{"formula": "diamond cubic Si", "case": "tellurium-vacancy complex (TeSi–VSi), charge +1, spin 1/2, about Cs symmetry, nucleus: Si with 4 Si at 2.35 to 2.36 Å, 3.83 Å from the atom with the most spin, mean of 2 alike", "xc": "PBEsol on HSE06 geometries", "net spin on the atom (in its Voronoi cell) [electrons]": 0.036}